DFT results

[PBEsol] MgZrTiO5 in Cmc21, under 8 GPa pressure: minimum optical phonon frequency ω_min at the Γ point (imaginary modes negative) = 99.87 cm⁻¹, average electronic part of the relative permittivity = 4.513, static refractive index n(0) averaged over directions = 2.124
[r²SCAN] CsLiSeO4 in F-43m: cell volume per atom = 19 A^3/atom
[rev-vdW-DF2] Pb3GeSn2S2Se4 in Amm2: cell volume per atom = 27 A^3/atom
[PBEsol] InGa3Al2P6 in P3m1: bulk modulus = 81 GPa
[rev-vdW-DF2] TiRu6P4 in P-6m2: electronic density of states near the Fermi level (within about 0.4 eV) = 0.451 states/eV per atom
[TASK] Pb4GeS3Se2 in I4mm: electron effective mass = 0.30 mₑ
[rev-vdW-DF2] Hf2Nb2CN3 in Pmmm: electronic density of states near the Fermi level (within about 0.2 eV) = 0.379 states/eV per atom
[HSE06] Hf2Ni2AlSb in I-42d: E_form = -0.7 eV/atom
[r²SCAN] Nb9Fe2Ru in C2/m: cell volume per atom = 16 A^3/atom
[GFN1-xTB (tight binding)] GaAl2BAs4 in P3m1: minimum optical phonon frequency ω_min at the Γ point (imaginary modes negative) = 31.81 cm⁻¹
[PET-MAD-S 1.6 (machine-learned potential)] NaAlS2 in P-3m1 (remark: without LO-TO splitting): ω_max(Γ) = 456 cm⁻¹
[PBEsol] HfTa3Ga2N2 in P3m1: E_form = -0.8 eV/atom